At the SCAN+rVV10 level, tetragonal BaSr<sub>2</sub>CaO<sub>4</sub> (space group P4/mmm) (remark: doubtful: the cell and its end members may not have kept one structure) shows an energy of mixing from Sr3CaO4 and Ba3CaO4 in the Pm-3m structure of 35.06 meV/atom.